DFT results

At the r2SCAN level, CaMgAgAu (F-43m, no. 216) shows a mean Bader charge on calcium atoms of 1.37 e, a mean Bader charge on magnesium atoms of 1.48 e, a mean Bader charge on silver atoms of -1.08 e and a mean Bader charge on gold atoms of -1.77 e.

According to r2SCAN, SrMg6Zn2 (P4/mmm) has a mean Bader charge on strontium atoms of 1.34 e, a mean Bader charge on magnesium atoms of 0.45 e and a mean Bader charge on zinc atoms of -2.02 e.

At the r²SCAN+U level, Na3Mg2NpO6 (C2/m, no. 12) shows a mean Bader charge on sodium atoms of 0.86 e, a mean Bader charge on magnesium atoms of 1.75 e, a mean Bader charge on neptunium atoms of 2.58 e and a mean Bader charge on oxygen atoms of -1.44 e.

At the r2SCAN level, Sc6Ge2SiS3 (C2/m) shows a mean Bader charge on scandium atoms of 1.63 e, a mean Bader charge on germanium atoms of -1.77 e, a mean Bader charge on silicon atoms of -1.80 e and a mean Bader charge on sulfur atoms of -1.48 e.

According to r²SCAN+rVV10, HgBr2 (P-3m1, no. 164) has a mean Bader charge on mercury atoms of 0.77 e and a mean Bader charge on bromine atoms of -0.38 e.

At the r2SCAN level, TaGa2Al (I-4m2, no. 119) shows a mean Bader charge on tantalum atoms of 0.26 e, a mean Bader charge on gallium atoms of -0.63 e and a mean Bader charge on aluminum atoms of 0.99 e.

According to r2SCAN, Y4CoAu3 (P4/mmm, no. 123) has a mean Bader charge on yttrium atoms of 1.66 e, a mean Bader charge on cobalt atoms of -1.46 e and a mean Bader charge on gold atoms of -1.72 e.

At the r²SCAN+U level, NaMgMnCl6 (C2/c, no. 15) shows a mean Bader charge on sodium atoms of 0.90 e, a mean Bader charge on magnesium atoms of 1.74 e, a mean Bader charge on manganese atoms of 1.62 e and a mean Bader charge on chlorine atoms of -0.71 e.